transition-state theory on rev-vdW-DF2//r²SCAN+rVV10 gives the reaction O-H* + Ta(NtBu)(NMe2)3 → O-Ta(NtBu)(NMe2)2* + HNMe2 (Ta(NtBu)(NMe2)3 = (tert-butylimido)tris(dimethylamido)tantalum) on a-SiO2 with a surface OH coverage of 4.1 per nm² (1.45 nm² surface unit cell, gas-phase pressure of 10 Pa) (remark: this method missed its lab check on sticking probabilities; a lower path may exist; one patch of a glass that a learned potential made; the saddle may be that of another motion; the slab has a lower form) a Arrhenius activation energy of the reaction from the adsorbed state (250 °C) of 0.19 eV, a log10 of the rate constant of the reaction from the adsorbed state in s⁻¹ (250 °C) of 10.3, a log10 of the reverse rate constant in s⁻¹ (250 °C) of 6.4 and a log10 of the reaction probability per collision (250 °C) of 0.0.
PBEsol ΔSCF on r²SCAN+rVV10 geometries predicts that a surface N atom (bonded to 5 Ti, and to Al of the adsorbate; 0.1 Å above the adsorbate-free surface's top heavy atom) beside intact adsorbed AlMe2Cl on bare TiN (100) substrate (θ = 0.86 nm⁻²) (remark: its lab check passed, but had no case like this) has a core-level N 1s binding energy (from the Fermi level, calibrated to one measured line) of 397.39 eV and a core-level N 1s binding-energy shift (relative to the substrate's own line) of -0.05 eV.
optB88-vdW//r²SCAN+rVV10 gives the reaction HfCp(NMe2)3 → Hf(C5H5)(NMe2)2* + NMe2* (HfCp(NMe2)3 = (cyclopentadienyl)tris(dimethylamido)hafnium) at a full inhibitor layer of CF3COOH (bound by CF3COOH → C2O2F3* + ½ H2; 6.1 per nm²) on clean Cu(111) (1.48 nm² supercell) (remark: not checked against measurements; a lower path may exist; from a constrained structure, not a true saddle; the adsorbed precursor is ionized, so this holds only at about one per cell; the inhibitors move aside, over an unknown barrier) an activation barrier (from the adsorbed state) of 6.10 eV.
r²SCAN + one-dimensional multiphonon theory with HSE06 coupling predicts that the point defect Ti_{i} in monoclinic HfO2 (P21/c) (overall spin moment 1 μB when the defect charge is +1, 0 μB when it is 0) (remark: the spin is unsure; near or past the s-wave limit, so it only shows fast capture; such values missed their lab check badly, and real capture can be far faster) has a direct multiphonon capture cross-section at 300 K (electron capture at charge +1) of 4.6e-13 cm².
DFT (LDA) predicts that polar orthorhombic Hf0.5Zr0.5O2 whose cation sites are 12.5% La and 6.25% Si, with 3.12% of the O sites vacant to compensate (at zero stress, single quasirandom Hf13Zr13La4Si2O62 supercell without domain walls, tensor axes: 1 long axis, 3 along P (P = 0 in fluorite)) (remark: not checked against measurements) has an elastic constant C11 of 288 GPa, an elastic constant C22 of 303 GPa, an elastic constant C33 of 312 GPa, an elastic constant C23 of 106 GPa, an elastic constant C13 of 101 GPa and an elastic constant C12 of 120 GPa.
r²SCAN+rVV10 predicts that Si(OEt)4 adsorbed on bare cubic TaN(100), distorted (coverage 0.65 per nm², intact) (remark: this method missed its lab check; the thin slab distorts; the surface is metastable, as it has a lower form) has an adsorption energy (negative if bound) of -3.42 eV.
r²SCAN+rVV10 on rescaled PBEsol geometries gives the (243) facet of Al (Fm-3m) (non-reconstructed, misoriented from the (111) plane) (remark: not checked against measurements) a work function of 4.2 eV. As measured, Al (Fm-3m) has a work function of 4.28 eV (clean metal electrode).
r²SCAN-D4//ωB97X-D3(BJ) predicts that the gas-phase dipolar dissociation e⁻ + PtBr(CO)2 → PtBr(CO)⁻ + CO⁺ + e⁻ (remark: not checked against measurements) has a thermochemical threshold energy at 0 K of 11.61 eV.
HSE06 on r²SCAN geometries gives a Ga atom (bonded to 4 O; 2.80 Å from the defect) at interstitial H (charge -1; as a hydroxyl; nearest metals Ga at 2.3 Å, Zn at 2.5 Å, Ga at 2.8 Å, Zn at 2.8 Å and Ga at 2.9 Å) in amorphous In-Ga-Zn oxide (In:Ga:Zn = 1:3:2) (remark: such values missed their lab check; a learned potential made the glass; metals trap two of the electrons, and in HSE06 such forms are almost never as stable as charge +1; the sign means little, as η is near 1) a quadrupole coupling C_Q of ⁷¹Ga of 23.2 MHz.
transition-state theory on optB88-vdW//r²SCAN+rVV10 predicts that the reaction [C6H6N]* + Ru(tmm)(CO)3 → [C6H6N]Ru(tmm)(CO)2* + CO (Ru(tmm)(CO)3 = tricarbonyl(trimethylenemethane)ruthenium) at a full inhibitor layer of aniline (bound by aniline → C6H6N* + H*; 4.5 per nm²) on clean C54-TiSi2(001) surface (1.57 nm² surface unit cell, gas-phase pressure of 10 Pa) (remark: not checked against measurements; from a constrained structure, not a true saddle; the final products' energy is unknown; the slab has a lower form; with estimated vibrations) has a log10 of the net rate per site in s⁻¹, ignoring competing reactions (150 °C) of -72.9, a log10 of the net rate per site in s⁻¹, ignoring competing reactions (250 °C) of -59.4 and a log10 of the net rate per site in s⁻¹, ignoring competing reactions (350 °C) of -50.2.
HSE06 on r²SCAN+rVV10 geometries predicts that an unsupported 8-cation-layer Hf0.5Zr0.5O2 (100) slab cleaved from the tetragonal P42/nmc phase (indexed on a 3.6 × 3.6 × 5.2 Å cell, Hf and Zr in alternate planes, in-plane lattice relaxed, with areas as cut, bare) (remark: not checked against measurements; the film left that phase as it relaxed, and what it became depends on the search; the k-mesh can miss a band edge) has an ionisation energy (mean of both faces) of 7.56 eV, an electron affinity (mean of both faces) of 2.02 eV and a theoretical band gap (counting any surface states) of 5.5 eV.
HSE06-D3(BJ)//r²SCAN+rVV10 predicts that the reaction Sb (adatom) + As (top layer) → Sb (top layer) + As (adatom) (incorporation of an adatom) on clean GaAs(110) surface (1.35 nm² surface cell) (remark: not checked against measurements) has an incorporation energy (negative if favourable) of 0.38 eV.
r²SCAN with HSE06 band edges predicts that the point defect Cr_{i} in cuprite Cu2O (best-case growth conditions for incorporation, μ_Cr = -3.96 eV with the elemental standard state as zero) (remark: a lower state may be missing; the guest may have taken a host atom's site; not checked against measurements) has a formation energy with Fermi level at valence band top (charge +2) of 3.98 eV, a formation energy with Fermi level at valence band top (charge +1) of 4.49 eV and a formation energy with Fermi level in mid gap of 5.51 eV.
r²SCAN+rVV10 gives phosphorus-for-sulfur substitution paired with a neighbouring sulfur vacancy within the same sulfur sublayer of free-standing 1L 2H-WS2 a most stable charge with Fermi level in mid gap of -1 e.
CCSD(T)//ωB97X-D3(BJ) predicts that gaseous TaHCl4 (name: tetrachlorohydridotantalum) (remark: not checked against measurements) has a vertical ionization energy of 10.81 eV, an adiabatic ionization energy of 9.62 eV, a vertical electron affinity of 1.76 eV, an adiabatic electron affinity of 2.18 eV and an anion vertical detachment energy of 2.59 eV.
ωB97X-D3(BJ) predicts that gaseous SiF4(NMe3)⁺ (doublet, in loosely held pieces, cation of: tetrafluoro(trimethylamine)silicon) has a shortest Si-F distance of 1.561 Å and a Si-N distance of 4.523 Å.